{"formula": "amorphous SiO2 carrying 2.1 O-bound trimethylsilyl groups and 2.1 OH on each square nanometer", "case": "etch step (*O)3Si(OH) + HCl(g) → (*O)3SiCl + H2O(g) (HCl replacing OH), at the Si atom initially coordinated to four O atoms at 1.60, 1.61, 1.62 and 1.65 Å, breaking the 1.62 Å bond, 1.45 nm² supercell", "xc": "transition-state theory on HSE06-D3(BJ)//r2SCAN+rVV10", "remark": "r2SCAN+rVV10 missed its lab check on barriers; one patch of a glass that a learned potential made; one site of one small amorphous model", "log10(r/s⁻¹) for barrier crossing per vacant site from the gas at 1 Torr and 25 °C": -17.1, "log10(r/s⁻¹) for barrier crossing per vacant site from the gas at 1 Torr and 250 °C": -8.8, "log10(r/s⁻¹) for barrier crossing per vacant site from the gas at 1 Torr and 600 °C": -4.3, "log10 of the rate constant in s⁻¹ for reaction from the adsorbed state at 25 °C": -11.7, "log10 of the rate constant in s⁻¹ for reaction from the adsorbed state at 250 °C": -1.5, "log10 of the rate constant in s⁻¹ for reaction from the adsorbed state at 600 °C": 3.9}